crystal	space group	system	measured	method	remark	result
PbCsBrCl2 perovskite	P4/mmm	uniaxially strained by +1.5% along [001]	-	DFT (PBEsol)	-	electron effective mass 0.21 m0
YInSnMoS8	I-4m2	at 4.5 GPa	-	DFT (PBEsol)	doubtful	electronic DOS in a window of about ±0.4 eV centered on the Fermi energy 0.153 states/eV per atom
Sc4AlN5	I4/mmm	-	-	PET-OMAD-S (machine-learned potential)	-	E_form -1.89 eV atom⁻¹
AlInZn2O5	P63/mmc	biaxially strained by +1% in the (0001) plane	unstrained AlInZn2O5 ((1,2)-type, P63/mmc): a = 3.295, c = 22.56 Å	DFT (r2SCAN)	-	cell parameter a 3.282 Å; unit-cell edge length c 22.16 Å; ρ_calc 5.666 g/cm³; nearest-neighbor distance averaged over all atoms 1.948 Å; shortest bond length from Al to its first coordination sphere 1.869 Å; d_max from Al to its first coordination shell 1.895 Å